Calculated properties

We ran transition-state theory on HSE06-D3(BJ)//r²SCAN+rVV10 with a ωB97M-V cluster correction on the etch step (*O)Si(OH)3 + HF(g) → *OH + SiF(OH)3(g) (HF breaking the last Si-O back bond; once the site has reacted with 1 H2O) on α-quartz SiO₂(0001) with a geminal silanol density of 9.7 nm⁻² (simulation cell of 1.44 nm²) (remark: r2SCAN+rVV10 missed its lab check on barriers) and found that its log₁₀ of the barrier-crossing rate (s⁻¹ per free site) from the gas phase at 25 °C and 1 Torr is -14.2, its log₁₀ of the barrier-crossing rate (s⁻¹ per free site) from the gas phase at 250 °C and 1 Torr is -7.2, its log₁₀ of the barrier-crossing rate (s⁻¹ per free site) from the gas phase at 600 °C and 1 Torr is -3.4, its log₁₀ of the surface reaction rate constant k (s⁻¹) from the adsorbed state at 25 °C is -8.2 and its log₁₀ of the surface reaction rate constant k (s⁻¹) from the adsorbed state at 250 °C is 0.4.
When wurtzite AlN co-doped with Be (16.7% of cation sites) and Si (16.7% of cation sites) (fully relaxed, single Al₃₂Be₈Si₈N₄₈ SQS) is calculated with DFT-LDA, the static dielectric tensor component ε11 = ε22 at constant strain (3 ∥ c) is 8.91 and the static dielectric constant along c at fixed strain is 10.24.
We ran HSE06 (relaxed in HSE06) on interstitial F in amorphous Ga-Zn oxide (Ga:Zn = 5:1) (at a site where it rests at charge -1 as a fluoride ion, with F bonded to Ga at 1.93 Å, Ga at 1.93 Å, Fermi level at the conduction band minimum, against ½F2) (remark: a learned potential made the glass; not checked against measurements; one site in one model) and found that its charged-state formation energy (q = -1) is -3.43 eV.
We ran r²SCAN with half a core hole on an O atom (of a hydroxyl; neighbours In at 2.13 Å (which has 6 O), In at 2.16 Å (5 O), Ga at 2.28 Å (6 O); H at 0.985 Å; 0.99 Å from the defect) at interstitial H (charge +1; as a hydroxyl; nearest metals In at 2.6 Å, Ga at 2.8 Å, In at 2.8 Å, Ga at 3.0 Å and Ga at 3.0 Å) in amorphous In-Ga oxide (In:Ga = 1:1) (1 eV broadening, energy scale calibrated to ZnO's measured peak) (remark: such values missed their lab check; a learned potential made the glass) and found that its O K-edge absorption threshold (taken at a cross-section of 0.25 Mb) is 533.37 eV, its absorption-weighted mean photon energy ⟨E⟩ at the O K edge from 528 to 548 eV is 540.36 eV, its O K-edge XAS peak position (1st of 2 peaks) is 534.6 eV and its O K-edge NEXAFS peak energy (2nd peak out of 2) is 540.8 eV.
We ran scalar-relativistic r²SCAN on an isolated pair of neutral He and Sc atoms (lowest electronic state found) and found that its HOMO level at 0.05 Å separation is -3.31 eV, its HOMO level at 0.07 Å separation is -3.65 eV, its HOMO level at 0.1 Å separation is -3.52 eV, its HOMO level at 0.125 Å separation is -3.28 eV, its HOMO level at 0.15 Å separation is -3.39 eV and its HOMO level at 0.2 Å separation is -3.34 eV.
We ran LAK + Landauer transport on Cu-decorated Σ5 (210)[001] symmetric tilt GB in face-centred cubic Ir (substitutional solute on the Ir site, 6.05 atoms nm⁻²) (remark: the same calculation in r2SCAN missed its lab check on pure metals' clean boundaries; may not be converged) and found that its solute contribution to the specific grain boundary resistance is 0.571 fΩ m², its Sharvin-corrected specific resistance is 1.06 fΩ m², its mean probability of electron backscattering at the interface is 68.1 % and its G/A (Landauer) is 0.6451 ×10¹⁵ S/m².
When the gallium–zirconium neutral-atom pair in isolation (b = 0 trajectory on the lowest electronic state found, as a function of relative translational energy) is calculated with scalar-relativistic CCSD(T) (remark: not checked against measurements; less sure, as one determinant describes the pair poorly), the minimum internuclear distance at a collision energy of 3 eV is 1.860 Å and the minimum internuclear distance at a collision energy of 10 eV is 1.627 Å.
When a C atom (in C2H5S; bonded to 3 H and C) of the adsorbed product of the step EtSH → SEt* + H* (EtSH dissociates at a bond to H) on pristine Mo(110) (adsorbed at a surface density of 0.89 × 10¹⁴ per cm²) is calculated with RPBE ΔSCF on r²SCAN+rVV10 geometries (remark: its lab check passed, but had no case like this; the product may have lower forms), the C 1s core-electron binding energy (CEBE) from EF on a scale anchored to one measured line is 285.19 eV.